Computed values

compound	case	theory	remark	standard Gibbs energy change at 25 °C [kJ/mol]
aqueous conversion of [WO(C6H4O2)(OH)(H2O)2] (distorted octahedral, doublet, ligand bound by 2 phenolic O) to [WO(C6H4O2)(OH)(H2O)] (trigonal bipyramidal, doublet, ligand bound by 2 phenolic O)	balanced by liquid water; ligand, in any protonation state: catecholate	PBE0-D3(BJ)/SMD//B3LYP-D4 with no outer waters	not checked against measurements	-3.2
aqueous conversion of [Zr(C2H3O2)(OH)2(H2O)5]⁺ (dodecahedral, singlet, ligand bound by 1 carboxyl O) to [Zr(C2H3O2)(OH)2(H2O)2]⁺ (octahedral, singlet, ligand bound by 2 carboxyl O)	balanced by liquid water; ligand, in any protonation state: acetate	LC-ωPBE-D3(BJ)/SMD//B3LYP-D4 with no outer waters	not checked against measurements	-20.6
aqueous conversion of [Cr(C2H6NO)(H2O)4]²⁺ (octahedral, quartet, ligand bound by 1 alcohol O and 1 amine N) to [Cr(C2H7NO)(OH)(H2O)3]²⁺ (octahedral, quartet, ligand bound by 1 alcohol OH and 1 amine N, protonated at coordinated alcohol O)	balanced by liquid water; ligand, in any protonation state: ethanolamine	PBE0-D3(BJ)/SMD//B3LYP-D4 with no outer waters	not checked against measurements	7.1
the aqueous conversion of [Ge(H3SiO4)2(OH)3]⁻ (trigonal bipyramidal, singlet, ligand bound by 2 O, protonated at O ×6) to [Ge(H2SiO4)(H3SiO4)(OH)2]⁻ (tetrahedral, singlet, ligand bound by 2 O, protonated at O ×5)	balanced by liquid water; ligand, in any protonation state: silicate	ωB97M-V/SMD//B3LYP-D4 with no outer waters	not checked against measurements	5.0
aqueous conversion of [GeCl(OH)(H2O)2] (seesaw, singlet) to [GeCl(OH)(H2O)] (trigonal pyramidal, singlet)	liquid water as the balancing species	LC-ωPBE-D3(BJ)/SMD//B3LYP-D4 with no outer waters	not checked against measurements	-17.4